At the r2SCAN+rVV10 level, (Y, Nb) co-doped SrZrO3 perovskite (1 Y and 1 Nb on Zr sites per 8 f.u.) (lowest-energy config. found, stress = 0, SG P-1) (remark: not checked against measurements) shows a fractional contribution of oxygen to the valence band edge of 0.86, a fractional contribution of yttrium to the valence band edge of 0.10, a Nb contribution to the conduction band minimum of 0.54, a Zr contribution to the conduction band minimum of 0.32 and an O contribution to the conduction band minimum of 0.11.
At the LAK on r2SCAN geometries level, an O atom (bonded to 1 In and 2 Zn; 3.84 Å from the defect) at interstitial H (charge -1; as H on metal; nearest metals Zn at 1.6 Å, In at 1.8 Å, Zn at 2.4 Å, Zn at 2.9 Å and Zn at 3.1 Å) in amorphous indium zinc oxide with an atomic In:Zn ratio of 1:2 (remark: such values missed their lab check; a learned potential made the glass; usually not the lowest form at this charge) shows a nuclear quadrupole coupling constant C_Q of ¹⁷O of 5.10 MHz.
At the B3LYP-D4/C-PCM with no outer waters level, Ga(C3H2O4)3³⁻ (aq) (octahedral, singlet, ligand bound by 6 carboxyl O; ligand, in any protonation state: malonate) shows a harmonic wavenumber of the highest-frequency mode of 3162 1/cm.
According to DD-r2SCAN + one-dimensional multiphonon theory with HSE06 coupling, Co substituting for Ti (Co_Ti) in tetragonal strontium titanate (space group I4/mcm) (spin state with total moment 1 μB for defect charge 0 and 2 μB for defect charge -1, metastable form of the defect at charge -1) (remark: the spin is unsure; a lower electronic state was found; depends on the cell's size; may include a distortion of the host itself; from an extrapolated curve; depends on where the coupling is taken; such values missed their lab check badly, and real capture can be far faster) has a σn (direct multiphonon, 300 K, q = 0) of 3.6e-18 cm².
At the r2SCAN with a full core hole level, an O atom (neighbours Ga at 1.89 Å (which has 4 O), Ga at 1.89 Å (4 O), In at 2.27 Å (5 O), In at 2.47 Å (6 O)) in amorphous indium gallium oxide with an atomic In:Ga ratio of 2:1 (sample 1, generated by quenching, no defect introduced, smeared by 1 eV, energy axis anchored to the peak position measured for ZnO) (remark: such values missed their lab check; a learned potential made the glass) shows an O K-edge onset energy (σ = 0.25 Mb) of 532.78 eV, a center of gravity of the O K-edge absorption from 528 to 548 eV of 538.14 eV, an O K-edge NEXAFS peak position (1st of 3) of 534.5 eV, an O K-edge absorption peak energy (2nd of 3 peaks) of 536.7 eV and an O K-edge absorption peak energy (3rd of 3 peaks) of 544.5 eV.
According to r2SCAN, a Zn atom (bonded to 5 O at 1.93 to 2.29 Å) in amorphous Ga-Zn oxide (Ga:Zn = 1:1) (defect-free, quenched sample 5) (remark: such values missed their lab check; a learned potential made the glass; the sign means little, as η is near 1) has a ⁶⁷Zn quadrupole coupling C_Q (eQV_zz/h) of -21.5 MHz and an electric field gradient asymmetry parameter of 0.94.
According to G0W0@ωB97X-D3(BJ)//ωB97X-D3(BJ), gaseous GaCl2(hmds) (name: (bis(trimethylsilyl)amido)dichlorogallium) (remark: not checked against measurements) has a vertical ionization energy from occupied level 8 (counted from the HOMO, degenerate levels as one) of 12.2 eV, a vertical ionization energy from occupied level 9 (counted from the HOMO, degenerate levels as one) of 12.9 eV, a vertical ionization energy from occupied level 10 (counted from the HOMO, degenerate levels as one) of 13.0 eV, a vertical ionization energy from occupied level 11 (counted from the HOMO, degenerate levels as one) of 13.8 eV, a vertical ionization energy from occupied level 12 (counted from the HOMO, degenerate levels as one) of 14.1 eV and a vertical ionization energy from occupied level 13 (counted from the HOMO, degenerate levels as one) of 14.5 eV.
At the r2SCAN+rVV10//rev-vdW-DF2 level, the reaction Si3H8* → SiH3SiHSiH3* + H* on Si-terminated NbSi2(10-12) precovered with 13.7 Si per nm² (1.53 nm² cell) (remark: not checked against measurements; the layer has a lower arrangement that the search missed) shows a reaction energy at infinite separation of the adsorbed species of -1.18 eV.
According to rev-vdW-DF2, a CH3CH2CHC surface species on tetragonal MoSi2(110) with Mo and Si in the outermost layer has a nearest-neighbour C_ads–Si_surf distance of 1.88 Å, a nearest-neighbour C_ads–Mo_surf distance of 2.29 Å and a maximum C-C bond length within the adsorbate of 1.53 Å.
At the r2SCAN level, an In atom (bonded to 6 O; 3.61 Å from the defect) at an O vacancy holding two H (charge 0; as two H on metals; the missing O was bonded to 2 In and 2 Zn; nearest metals In at 2.0 Å, Zn at 2.0 Å, Zn at 2.2 Å, In at 2.7 Å and Ga at 3.3 Å) in amorphous InGaZnO4 quenched at 3 K/ps (remark: not checked against measurements; a learned potential made the glass; with the core hole its sign may differ) shows an In 1s binding energy shift without final-state effects, relative to the In average in the defect-free film of -0.40 eV and an initial-state In 1s core-level shift (CLS) from the same atom's binding energy in the pristine structure of 0.04 eV.
According to r2SCAN, an O atom (bonded to 1 In and 3 Ga at 1.86 to 2.51 Å) in amorphous oxide with a metal composition of In:Ga:Zn = 1:4:1 (undefected host, quenched structure no. 3) (remark: such values missed their lab check; a learned potential made the glass; the sign means little, as η is near 1) has a nuclear quadrupole coupling constant C_Q of ¹⁷O of 2.60 MHz and an electric field gradient asymmetry parameter of 0.90.
According to RPBE on rescaled PBEsol geometries, manganese as a solute on the (111) face of rhodium (Rh) (space group Fm-3m) (Mn adsorbed at a threefold hcp site on the terrace, one every 8.0 Å along the step direction, unreconstructed (332) vicinal with 12.3 Å wide terraces and close-packed type-B steps (triangular microfacets)) has a local magnetic moment on Mn of 4.0 Bohr magnetons.